amorphous multicomponent oxide with In, Ga and Zn cations in a mole ratio of 5:1:3, In atom (bonded to 6 O; 2.60 Å from the defect) at interstitial H (charge -1; as a hydroxyl; nearest metals In at 2.4 Å, In at 2.6 Å, In at 2.6 Å, Ga at 2.7 Å and In at 3.0 Å) by DFT (r2SCAN) (remark: not checked against measurements; a learned potential made the glass; the structure isn't a minimum in HSE06; it may ionize in a larger cell; metals trap two of the electrons, and in HSE06 such forms are almost never as stable as charge +1; without the cell's charged background, about 0.2 eV higher per unit of positive charge; with the core hole its sign may differ) -> initial-state In 1s binding-energy shift (relative to its element's mean in the defect-free film) 0.20 eV, initial-state In 1s binding-energy shift (relative to the same atom without the defect) 0.23 eV
amorphous InGaZnO4, In atom (bonded to 6 O; 3.57 Å from the defect) at an O vacancy holding one H (charge -1; as H on metal; the missing O was bonded to 1 In and 3 Ga; nearest metals Ga at 2.0 Å, Ga at 2.2 Å, Ga at 2.5 Å, In at 2.5 Å and In at 2.9 Å) by DFT (r2SCAN) (remark: not checked against measurements; a learned potential made the glass; metals trap two of the electrons, and in HSE06 such forms are almost never as stable as charge +1; without the cell's charged background, about 0.2 eV higher per unit of positive charge; with the core hole its sign may differ) -> initial-state In 1s binding-energy shift (relative to its element's mean in the defect-free film) 0.18 eV, initial-state In 1s binding-energy shift (relative to the same atom without the defect) -0.21 eV
amorphous In-Ga oxide (In:Ga = 1:2), In atom (bonded to 6 O; 2.63 Å from the defect) at interstitial H (charge +1; as a hydroxyl; nearest metals Ga at 2.4 Å, Ga at 2.5 Å, In at 2.6 Å, In at 2.9 Å and In at 3.1 Å) by DFT (r2SCAN) (remark: not checked against measurements; a learned potential made the glass; without the cell's charged background, about 0.2 eV higher per unit of positive charge; with the core hole its sign may differ) -> initial-state In 1s binding-energy shift (relative to its element's mean in the defect-free film) -0.34 eV, initial-state In 1s binding-energy shift (relative to the same atom without the defect) -0.05 eV
amorphous multicomponent oxide with In, Ga and Zn cations in a mole ratio of 5:1:6, In atom (bonded to 5 O; to 6 O without the defect; 2.25 Å from the defect) at an O vacancy (charge +2; the missing O was bonded to 4 In; nearest metals In at 1.8 Å, In at 2.2 Å, In at 2.2 Å, In at 2.8 Å and In at 3.6 Å) by DFT (r2SCAN) (remark: not checked against measurements; a learned potential made the glass; includes a lasting rearrangement of the glass; without the cell's charged background, about 0.2 eV higher per unit of positive charge; with the core hole its sign may differ) -> initial-state In 1s binding-energy shift (relative to its element's mean in the defect-free film) 0.26 eV, initial-state In 1s binding-energy shift (relative to the same atom without the defect) 0.10 eV
amorphous In-Ga-Zn oxide (In:Ga:Zn = 3:1:1), In atom (bonded to 6 O; 2.87 Å from the defect) at interstitial H (charge +1; as a hydroxyl; nearest metals In at 2.6 Å, In at 2.6 Å, In at 2.8 Å, In at 2.9 Å and In at 3.1 Å) by DFT (r2SCAN) (remark: not checked against measurements; a learned potential made the glass; without the cell's charged background, about 0.2 eV higher per unit of positive charge; with the core hole its sign may differ) -> initial-state In 1s binding-energy shift (relative to its element's mean in the defect-free film) -0.03 eV, initial-state In 1s binding-energy shift (relative to the same atom without the defect) 0.09 eV
amorphous In-Ga-Zn oxide (In:Ga:Zn = 1:3:6), In atom (bonded to 4 O and 1 H; to 5 O without the defect; 1.92 Å from the defect) at an O vacancy holding one H (charge +1; as H on metal; the missing O was bonded to 1 In and 2 Zn; nearest metals Zn at 1.9 Å, In at 2.1 Å, Zn at 2.4 Å, Zn at 3.0 Å and Zn at 3.0 Å) by DFT (r2SCAN) (remark: not checked against measurements; a learned potential made the glass; without the cell's charged background, about 0.2 eV higher per unit of positive charge; with the core hole its sign may differ) -> initial-state In 1s binding-energy shift (relative to its element's mean in the defect-free film) 0.67 eV, initial-state In 1s binding-energy shift (relative to the same atom without the defect) 0.55 eV
amorphous multicomponent oxide with In, Ga and Zn cations in a mole ratio of 3:1:2, In atom (bonded to 6 O; 3.46 Å from the defect) at interstitial H (charge -1; as H on metal; nearest metals Zn at 1.8 Å, In at 1.9 Å, Zn at 2.5 Å, In at 2.7 Å and Ga at 3.3 Å) by DFT (r2SCAN) (remark: not checked against measurements; a learned potential made the glass; usually not the lowest form at this charge; includes a lasting rearrangement of the glass; without the cell's charged background, about 0.2 eV higher per unit of positive charge; with the core hole its sign may differ) -> initial-state In 1s binding-energy shift (relative to its element's mean in the defect-free film) 0.22 eV, initial-state In 1s binding-energy shift (relative to the same atom without the defect) 0.01 eV
amorphous indium-zinc oxide (5:1 In:Zn), In atom (bonded to 6 O; 2.67 Å from the defect) at interstitial H (charge +1; as a hydroxyl; nearest metals In at 2.6 Å, In at 2.7 Å, In at 2.9 Å, In at 3.0 Å and In at 3.2 Å) by DFT (r2SCAN) (remark: not checked against measurements; a learned potential made the glass; without the cell's charged background, about 0.2 eV higher per unit of positive charge; with the core hole its sign may differ) -> initial-state In 1s binding-energy shift (relative to its element's mean in the defect-free film) 0.23 eV, initial-state In 1s binding-energy shift (relative to the same atom without the defect) 0.24 eV
amorphous multicomponent oxide with In, Ga and Zn cations in a mole ratio of 4:2:3, In atom (bonded to 6 O; 2.50 Å from the defect) at interstitial H (charge -1; as a hydroxyl; nearest metals Zn at 2.5 Å, In at 2.5 Å, In at 2.5 Å, In at 2.7 Å and Zn at 2.9 Å) by DFT (r2SCAN) (remark: not checked against measurements; a learned potential made the glass; it may ionize in a larger cell; metals trap two of the electrons, and in HSE06 such forms are almost never as stable as charge +1; without the cell's charged background, about 0.2 eV higher per unit of positive charge; with the core hole its sign may differ) -> initial-state In 1s binding-energy shift (relative to its element's mean in the defect-free film) 0.44 eV, initial-state In 1s binding-energy shift (relative to the same atom without the defect) 0.01 eV
amorphous multicomponent oxide with In, Ga and Zn cations in a mole ratio of 2:1:1, In atom (bonded to 6 O; 3.86 Å from the defect) at an O vacancy (charge 0; the missing O was bonded to 3 In and 1 Ga; nearest metals In at 1.8 Å, Ga at 1.9 Å, In at 2.6 Å, In at 3.4 Å and In at 3.6 Å) by DFT (r2SCAN) (remark: not checked against measurements; a learned potential made the glass; with the core hole its sign may differ) -> initial-state In 1s binding-energy shift (relative to its element's mean in the defect-free film) 0.13 eV, initial-state In 1s binding-energy shift (relative to the same atom without the defect) 0.03 eV
amorphous multicomponent oxide with In, Ga and Zn cations in a mole ratio of 4:1:1, In atom (bonded to 6 O; 3.77 Å from the defect) at an O vacancy holding one H (charge -1; as H on metal; the missing O was bonded to 2 In, 1 Ga and 1 Zn; nearest metals Zn at 1.8 Å, In at 1.8 Å, Zn at 2.5 Å, In at 2.7 Å and In at 3.5 Å) by DFT (r2SCAN) (remark: not checked against measurements; a learned potential made the glass; it may ionize in a larger cell; metals trap two of the electrons, and in HSE06 such forms are almost never as stable as charge +1; without the cell's charged background, about 0.2 eV higher per unit of positive charge; with the core hole its sign may differ) -> initial-state In 1s binding-energy shift (relative to its element's mean in the defect-free film) -0.09 eV, initial-state In 1s binding-energy shift (relative to the same atom without the defect) 0.06 eV
amorphous multicomponent oxide with In, Ga and Zn cations in a mole ratio of 1:4:1, In atom (bonded to 5 O; 3.96 Å from the defect) at an O vacancy (charge +2; the missing O was bonded to 1 In and 2 Ga; nearest metals Ga at 2.1 Å, Ga at 2.3 Å, Ga at 2.5 Å, In at 2.9 Å and Ga at 2.9 Å) by DFT (r2SCAN) (remark: not checked against measurements; a learned potential made the glass; without the cell's charged background, about 0.2 eV higher per unit of positive charge; with the core hole its sign may differ) -> initial-state In 1s binding-energy shift (relative to its element's mean in the defect-free film) 0.15 eV, initial-state In 1s binding-energy shift (relative to the same atom without the defect) 0.14 eV
amorphous multicomponent oxide with In, Ga and Zn cations in a mole ratio of 1:1:4, In atom (bonded to 5 O; to 6 O without the defect; 3.58 Å from the defect) at an O vacancy holding one H (charge +1; as H on metal; the missing O was bonded to 4 Zn; nearest metals Zn at 2.0 Å, Zn at 2.0 Å, Zn at 2.0 Å, Zn at 3.0 Å and Zn at 3.4 Å) by DFT (r2SCAN) (remark: not checked against measurements; a learned potential made the glass; without the cell's charged background, about 0.2 eV higher per unit of positive charge; with the core hole its sign may differ) -> initial-state In 1s binding-energy shift (relative to its element's mean in the defect-free film) 0.29 eV, initial-state In 1s binding-energy shift (relative to the same atom without the defect) 0.02 eV
amorphous indium-gallium oxide (2:1 In:Ga), In atom (bonded to 6 O; 3.20 Å from the defect) at interstitial H (charge -1; as a hydroxyl; nearest metals Ga at 2.4 Å, In at 2.7 Å, In at 2.8 Å, In at 2.8 Å and In at 3.2 Å) by DFT (r2SCAN) (remark: not checked against measurements; a learned potential made the glass; it may ionize in a larger cell; metals trap two of the electrons, and in HSE06 such forms are almost never as stable as charge +1; without the cell's charged background, about 0.2 eV higher per unit of positive charge; with the core hole its sign may differ) -> initial-state In 1s binding-energy shift (relative to its element's mean in the defect-free film) 0.26 eV, initial-state In 1s binding-energy shift (relative to the same atom without the defect) 0.11 eV
amorphous In2O3, In atom (with a share of the trapped electrons; neighbours O at 2.06, 2.06 and 2.09 Å; nearest metal In at 3.23 Å; 2.96 Å from the defect) at interstitial H (charge -1; as a hydroxyl; nearest metals In at 2.6 Å, In at 2.6 Å, In at 2.8 Å, In at 2.9 Å and In at 3.0 Å) by DFT (r2SCAN) (remark: not checked against measurements; a learned potential made the glass; it may ionize in a larger cell; metals trap two of the electrons, and in HSE06 such forms are almost never as stable as charge +1; includes a lasting rearrangement of the glass; without the cell's charged background, about 0.2 eV higher per unit of positive charge; with the core hole its sign may differ) -> initial-state In 1s binding-energy shift (relative to its element's mean in the defect-free film) 0.66 eV, initial-state In 1s binding-energy shift (relative to the same atom without the defect) 0.44 eV
amorphous indium-gallium oxide (3:1 In:Ga), In atom (bonded to 5 O; to 6 O without the defect; 2.50 Å from the defect) at an O vacancy holding one H (charge +1; as H on metal; the missing O was bonded to 3 In and 1 Ga; nearest metals In at 2.1 Å, In at 2.4 Å, In at 2.5 Å, Ga at 3.2 Å and Ga at 3.4 Å) by DFT (r2SCAN) (remark: not checked against measurements; a learned potential made the glass; includes a lasting rearrangement of the glass; without the cell's charged background, about 0.2 eV higher per unit of positive charge; with the core hole its sign may differ) -> initial-state In 1s binding-energy shift (relative to its element's mean in the defect-free film) 0.32 eV, initial-state In 1s binding-energy shift (relative to the same atom without the defect) 0.26 eV
amorphous indium-gallium oxide (1:1 In:Ga), In atom (bonded to 5 O; 3.61 Å from the defect) at an O vacancy holding one H (charge +1; as H on metal; the missing O was bonded to 1 In and 2 Ga; nearest metals Ga at 1.8 Å, Ga at 2.2 Å, In at 2.5 Å, Ga at 2.8 Å and In at 3.6 Å) by DFT (r2SCAN) (remark: not checked against measurements; a learned potential made the glass; without the cell's charged background, about 0.2 eV higher per unit of positive charge; with the core hole its sign may differ) -> initial-state In 1s binding-energy shift (relative to its element's mean in the defect-free film) -0.22 eV, initial-state In 1s binding-energy shift (relative to the same atom without the defect) 0.01 eV
amorphous multicomponent oxide with In, Ga and Zn cations in a mole ratio of 10:1:1, In atom (bonded to 6 O; 3.71 Å from the defect) at an O vacancy (charge +2; the missing O was bonded to 4 In; nearest metals In at 2.3 Å, In at 2.4 Å, In at 2.4 Å, In at 2.8 Å and In at 3.4 Å) by DFT (r2SCAN) (remark: not checked against measurements; a learned potential made the glass; without the cell's charged background, about 0.2 eV higher per unit of positive charge; with the core hole its sign may differ) -> initial-state In 1s binding-energy shift (relative to its element's mean in the defect-free film) -0.19 eV, initial-state In 1s binding-energy shift (relative to the same atom without the defect) 0.35 eV
amorphous indium-zinc oxide (2:1 In:Zn), In atom (bonded to 4 O and 1 H; to 5 O without the defect; 2.17 Å from the defect) at an O vacancy holding one H (charge +1; as H on metal; the missing O was bonded to 4 In; nearest metals In at 2.1 Å, In at 2.2 Å, In at 2.6 Å, In at 3.0 Å and In at 3.5 Å) by DFT (r2SCAN) (remark: not checked against measurements; a learned potential made the glass; without the cell's charged background, about 0.2 eV higher per unit of positive charge; with the core hole its sign may differ) -> initial-state In 1s binding-energy shift (relative to its element's mean in the defect-free film) 0.13 eV, initial-state In 1s binding-energy shift (relative to the same atom without the defect) 0.38 eV
amorphous multicomponent oxide with In, Ga and Zn cations in a mole ratio of 2:2:1, In atom (bonded to 6 O; 4.00 Å from the defect) at interstitial H (charge -1; as a hydroxyl; nearest metals Zn at 2.4 Å, Zn at 2.5 Å, In at 2.8 Å, In at 2.9 Å and In at 2.9 Å) by DFT (r2SCAN) (remark: not checked against measurements; a learned potential made the glass; metals trap two of the electrons, and in HSE06 such forms are almost never as stable as charge +1; includes a lasting rearrangement of the glass; without the cell's charged background, about 0.2 eV higher per unit of positive charge; with the core hole its sign may differ) -> initial-state In 1s binding-energy shift (relative to its element's mean in the defect-free film) -0.38 eV, initial-state In 1s binding-energy shift (relative to the same atom without the defect) 0.01 eV
amorphous multicomponent oxide with In, Ga and Zn cations in a mole ratio of 2:1:2, In atom (bonded to 6 O; 3.27 Å from the defect) at interstitial H (charge -1; as H on metal; nearest metals In at 1.8 Å, In at 2.0 Å, In at 3.0 Å, Ga at 3.0 Å and Zn at 3.2 Å) by DFT (r2SCAN) (remark: not checked against measurements; a learned potential made the glass; usually not the lowest form at this charge; without the cell's charged background, about 0.2 eV higher per unit of positive charge; with the core hole its sign may differ) -> initial-state In 1s binding-energy shift (relative to its element's mean in the defect-free film) 0.04 eV, initial-state In 1s binding-energy shift (relative to the same atom without the defect) -0.05 eV
amorphous multicomponent oxide with In, Ga and Zn cations in a mole ratio of 1:1:2, In atom (bonded to 5 O; 3.63 Å from the defect) at interstitial H (charge -1; as a hydroxyl; nearest metals Ga at 2.5 Å, Zn at 2.8 Å, In at 2.9 Å, Ga at 3.0 Å and Zn at 3.3 Å) by DFT (r2SCAN) (remark: not checked against measurements; a learned potential made the glass; metals trap two of the electrons, and in HSE06 such forms are almost never as stable as charge +1; includes a lasting rearrangement of the glass; without the cell's charged background, about 0.2 eV higher per unit of positive charge; with the core hole its sign may differ) -> initial-state In 1s binding-energy shift (relative to its element's mean in the defect-free film) -0.07 eV, initial-state In 1s binding-energy shift (relative to the same atom without the defect) -0.01 eV
amorphous In-Zn oxide (In:Zn = 1:5), In atom (bonded to 4 O and 1 H; to 5 O without the defect; 2.11 Å from the defect) at an O vacancy holding two H (charge +2; as one H on metal and a hydroxyl; the missing O was bonded to 1 In and 3 Zn; nearest metals Zn at 1.9 Å, Zn at 2.2 Å, In at 2.3 Å, Zn at 2.8 Å and Zn at 3.1 Å) by DFT (r2SCAN) (remark: not checked against measurements; a learned potential made the glass; without the cell's charged background, about 0.2 eV higher per unit of positive charge; with the core hole its sign may differ) -> initial-state In 1s binding-energy shift (relative to its element's mean in the defect-free film) 0.32 eV, initial-state In 1s binding-energy shift (relative to the same atom without the defect) 0.19 eV
amorphous multicomponent oxide with In, Ga and Zn cations in a mole ratio of 2:1:3, In atom (bonded to 5 O; 3.14 Å from the defect) at an O vacancy (charge +2; the missing O was bonded to 1 In and 2 Zn; nearest metals Zn at 2.2 Å, Zn at 2.3 Å, In at 2.4 Å, Zn at 3.1 Å and In at 3.1 Å) by DFT (r2SCAN) (remark: not checked against measurements; a learned potential made the glass; without the cell's charged background, about 0.2 eV higher per unit of positive charge; with the core hole its sign may differ) -> initial-state In 1s binding-energy shift (relative to its element's mean in the defect-free film) 0.27 eV, initial-state In 1s binding-energy shift (relative to the same atom without the defect) 0.18 eV
amorphous multicomponent oxide with In, Ga and Zn cations in a mole ratio of 1:3:2, In atom (bonded to 5 O; 2.97 Å from the defect) at interstitial H (charge -1; as a hydroxyl; nearest metals Zn at 2.5 Å, In at 2.7 Å, Ga at 2.8 Å, In at 2.8 Å and In at 3.0 Å) by DFT (r2SCAN) (remark: not checked against measurements; a learned potential made the glass; metals trap two of the electrons, and in HSE06 such forms are almost never as stable as charge +1; includes a lasting rearrangement of the glass; without the cell's charged background, about 0.2 eV higher per unit of positive charge; with the core hole its sign may differ) -> initial-state In 1s binding-energy shift (relative to its element's mean in the defect-free film) 0.21 eV, initial-state In 1s binding-energy shift (relative to the same atom without the defect) -0.13 eV
amorphous indium-zinc oxide (1:3 In:Zn), In atom (bonded to 5 O; 2.79 Å from the defect) at interstitial H (charge -1; as a hydroxyl; nearest metals Zn at 2.6 Å, In at 2.7 Å, In at 2.8 Å, Zn at 2.9 Å and Zn at 2.9 Å) by DFT (r2SCAN) (remark: not checked against measurements; a learned potential made the glass; it may ionize in a larger cell; metals trap two of the electrons, and in HSE06 such forms are almost never as stable as charge +1; without the cell's charged background, about 0.2 eV higher per unit of positive charge; with the core hole its sign may differ) -> initial-state In 1s binding-energy shift (relative to its element's mean in the defect-free film) 0.24 eV, initial-state In 1s binding-energy shift (relative to the same atom without the defect) 0.02 eV
amorphous multicomponent oxide with In, Ga and Zn cations in a mole ratio of 2:3:1, In atom (bonded to 5 O; to 6 O without the defect; 2.18 Å from the defect) at an O vacancy (charge +2; the missing O was bonded to 1 In and 2 Ga; nearest metals In at 2.2 Å, Ga at 2.2 Å, Ga at 2.3 Å, In at 3.4 Å and Zn at 3.4 Å) by DFT (r2SCAN) (remark: not checked against measurements; a learned potential made the glass; without the cell's charged background, about 0.2 eV higher per unit of positive charge; with the core hole its sign may differ) -> initial-state In 1s binding-energy shift (relative to its element's mean in the defect-free film) 0.40 eV, initial-state In 1s binding-energy shift (relative to the same atom without the defect) 0.47 eV